LiAg4 (Immm) by SevenNet-l3i5 (machine-learned potential) => G_VRH 15.67 GPa, E_Hill 43.82 GPa, Hill-averaged Poisson ratio 0.398, longitudinal acoustic velocity (polycrystalline average) 3.334 km s⁻¹, isotropic aggregate VS 1.372 km s⁻¹, Debye temperature from elastic constants 178.1 K
SrCrO2 (P4/mmm), +2% biaxial strain in the (100) plane, other dimensions held by HSE06 => net spin moment 0.00 Bohr magnetons per atom
ordered Ta0.25Nb0.75B (Pm-3m), -1.6% uniaxial strain along [110] by PET-MAD-S 1.6 (machine-learned potential) => E(ε) − E(0) 3.049 meV atom⁻¹, uniaxial tensile stress (negative in compression) -5.083 GPa
fergusonite LuNbO4, +4.5% biaxial strain in the (001) plane by PBEsol (remark: doubtful) => k (193 nm) 0.937